[PET-MAD-S 1.6 (machine-learned potential)] F₃TlZn in Pm-3m: lattice thermal conductivity at 300 K, averaged over x, y and z = 2.136 W/m·K, direction-averaged lattice contribution to the thermal conductivity at 300 K with every element isotopically pure = 2.145 W/m·K
[PET-OMat-S+D3(BJ) (machine-learned potential)] MnTe₄Zn₃ in P-42m, under biaxial strain of +0.8% in the (110) plane: highest zone-center phonon frequency of the computed cell = 213.7 cm^-1, E_strain = 0.979 meV/atom, avg. in-plane stress (+ = tension) = 0.661 GPa